Simulation summary

Within DFT (r2SCAN), a single F atom inserted into amorphous Ru72B28 (averaged over supercells, most stable site in each) (remark: a most stable site has a host atom moved to another place, and a lower one may have been missed; a learned potential made the glass) is found to have a first-neighbour distance of F of 2.15 angstrom and a Nc of F of 5.3.